r²SCAN with semicore states predicts that a Ga atom (bonded to 4 O at 1.80 to 1.89 Å) (the lower in coupling of 2 such) in Ga₂O₃ in the amorphous state (sample 7, generated by quenching, no defect introduced) (remark: such values missed their lab check; a learned potential made the glass) has a C_Q(⁷¹Ga) of -18.8 MHz.
r²SCAN+rVV10 predicts that B2H6 adsorbed on θ-TaN(0001), with a full layer of NH in the places of the next N (coverage 1.12 per nm², intact) (remark: not checked against measurements; an idealized termination) has an adsorption energy E_ads (negative = exothermic) of -0.31 eV.
optB88-vdW//rev-vdW-DF2 predicts that the reaction Ir(hfac)(CO)2* → Ir(hfac)(CO)* + CO* on Ir(211) precovered with 7.7 CO per nm² (1.82 nm² cell, hfac: hexafluoroacetylacetonate) (remark: the same calculation in rev-vdW-DF2 missed its lab check on clean surfaces' barriers; it may split as it lands) has an activation energy from the adsorbed reactant of 0.21 eV.
HSE06 on r²SCAN geometries gives an O atom (bonded to 1 In and 2 Ga; 2.79 Å from the defect) at an O vacancy with one H 2.6 Å away (charge -1; as H on metal; the missing O was bonded to 1 In, 1 Ga and 2 Zn; the metals nearest to the vacant site are Ga at 1.6 Å, In at 1.7 Å, Zn at 2.2 Å, Zn at 2.3 Å and Zn at 3.6 Å) in amorphous In-Ga-Zn-O (In:Ga:Zn = 2:1:1) (remark: such values missed their lab check; a learned potential made the glass; metals trap two of the electrons, and in HSE06 such forms are almost never as stable as charge +1) an oxygen-17 quadrupolar coupling C_Q of 4.07 MHz.
ωB97X-D3(BJ) predicts that the gas-phase protolysis MoOF4 + (CH3)3CNH2 → MoO((CH3)3CNH)F3 + HF has an entropy of reaction at 298 K and 1 bar of -28.3 J/(mol K) and a ΔZPE of reaction of -8.0 kJ mol⁻¹.
rev-vdW-DF2 predicts that the band of the Si-Cl stretch of Cl bonded to Si (one mode per cell) at the reacting site after the step HfCl4 → HfCl3* + Cl* on pristine Si(100) in the p(2×2) asymmetric-dimer structure (supercell cross-section 1.2 nm²) (remark: the product may have lower forms) has a ⟨d⟩ of the stretching bonds of 2.095 Å.
r2SCAN gives a Ga atom (bonded to 4 O; 3.76 Å from the defect) at interstitial H (charge +1; as a hydroxyl; nearest metals Ga at 2.3 Å, Ga at 2.4 Å, Ga at 2.6 Å, Zn at 2.6 Å and Zn at 3.0 Å) in amorphous Ga-Zn oxide (Ga:Zn = 2:1) (remark: such values missed their lab check; a learned potential made the glass) a C_Q(⁷¹Ga) of 17.5 MHz and an electric field gradient asymmetry parameter of 0.75.
rev-vdW-DF2 gives the reaction Rh(acac)(cod)* → Rh(cyclo[CH2CH2CHCHCH2CHCHCH])(acac)* + H* on Rh(100) (acac: acetylacetonate, cod: 1,5-cyclooctadiene) (remark: this method missed its lab check) an activation energy from the adsorbed reactant of 0.50 eV and a transition-state level on the energy profile, with the gas-phase reactant as zero of -2.76 eV.
rev-vdW-DF2 gives the band of the Hf-O stretch of OH bonded to Hf and Zr (one mode per cell) at the reacting site after the step Zr-O-H* + HfCl4 → Zr-O-HfCl3* + HCl (earlier: ZrCl4 binds at O-H and loses Cl as HCl, then H2O replaces the grafted group's Cl with OH, releasing HCl (three times)) on (101) surface of α-cristobalite SiO₂ with 4.9 Q³ silanols/nm² (supercell cross-section 1.6 nm²) (remark: such values missed their lab check in r2SCAN+rVV10; the product may have lower forms; less sure, as it couples to atoms that were held) a harmonic frequency ω of 385 1/cm.
HSE06 predicts that interstitial H near the interface of Al2SiO5 on GaN(0001) (1.8 Å into the GaN from interface 1, the Ga face, (0001), of GaN against Al2SiO5, bonded to 1 N at charge +1, bonded to 1 Ga at charge -1) (remark: one site in one model; one charge is only metastable; the H stays a proton, with its electrons on the stack's own atoms; this method missed its lab check) has an ε(+1/0) − E_VBM, GaN of 3.31 eV, a (+1/0) charge transition level below the CBM of GaN of -0.10 eV, an E(+1/0) − EV, with EV of amorphous Al₂SiO₅ of 4.10 eV and a (+1/0) charge transition level below the CBM of amorphous Al₂SiO₅ of 1.62 eV.
r²SCAN+rVV10//rev-vdW-DF2 predicts that the reaction Al(CH3)* → Al* + CH3* on Al/Rh-terminated RhAl(110) precovered with 15.8 Al per nm² (cell cross-section 1.01 nm^2) (remark: the same calculation in rev-vdW-DF2 missed its lab check on clean surfaces' barriers) has a coverage-induced shift of the transition-state energy from its clean-surface value, both relative to the gas phase of 0.77 eV.
HSE06 gives the Mg_In–v_P complex in InP (charge +1, spin 1/2, about C3v symmetry, nucleus: In with 4 P at 2.55 to 2.59 Å, 4.02 Å from the atom with the most spin, mean of 6 alike) (remark: this charge is never the stable one; the isotropic part lacks core polarization) a Fermi contact hyperfine parameter a of ¹¹⁵In of 42.3 MHz and a ¹¹⁵In dipolar hyperfine coupling T (A∥ = A_iso + 2T) of 2.50 MHz.
PBEsol ΔSCF on HSE06 geometries predicts that an O atom (bonded to 3 La at 2.29 to 2.57 Å; 2.2 Å from the defect's centre; 5.2 Å into the amorphous La2O3 from the interface) at an O vacancy (charge +2; 3.5 Å into the amorphous La2O3 from the interface) in a stack of amorphous La2O3 on amorphous HfO2 (remark: atoms' shifts narrowly missed their lab check; one small model of the interface; includes a wider rearrangement of the stack) has an EB(O 1s, with defect) − EB(O 1s, same atom without defect) of 0.18 eV, a ΔEB^initial(O 1s) vs. the same atom without the defect of 0.26 eV and an O 1s chemical shift due to final-state effects, relative to the same atom in the defect-free system of -0.08 eV.
harmonic transition-state theory on rev-vdW-DF2 predicts that chlorine-assisted abstraction BH₃* + Cl* → BH₂* + HCl* on Ru(0001) precovered with 5.9 Cl per nm² (cell cross-section 1.02 nm^2) (remark: this method missed its lab check on clean surfaces' barriers) has a 200 °C forward rate constant per site at unit coverages, log10(k/s⁻¹) of -4.5, a 300 °C forward rate constant per site at unit coverages, log10(k/s⁻¹) of -1.4, a 400 °C forward rate constant per site at unit coverages, log10(k/s⁻¹) of 0.7 and a log10(k_rev/s⁻¹) at 300 °C, per site at unit coverages of 4.1.
r2SCAN predicts that interstitial C in luzonite Ga3AlAs4 (space group P-43m) (an ordered alloy) (remark: the spin is unsure; a lower state may be missing) has an unpaired electron count at charge +1 of 1, an unpaired electron count at charge 0 of 2, an unpaired electron count at charge -1 of 1, a local magnetic moment on the C atom in charge state +1, within its PAW sphere of 0.31 Bohr magnetons, a local magnetic moment on the C atom in charge state 0, within its PAW sphere of 0.43 Bohr magnetons and a local magnetic moment on the C atom in charge state -1, within its PAW sphere of 0.36 Bohr magnetons.
r²SCAN on r²SCAN+rVV10 geometries predicts that a surface O atom (bonded to Hf, and to O of the adsorbate; 0.3 Å above the adsorbate-free surface's top heavy atom) beside intact adsorbed O3 on bare monoclinic HfO2(001) (coverage 0.95 per nm²) (remark: the surface is metastable, as it has a lower form; at best metastable, as a reacted form is lower; a bond of the surface opens; less sure, as electrons probably drifted into a level that the hole pulls down) has a Bader charge on core-ionised O, counting the hole's positive charge of -0.39 e.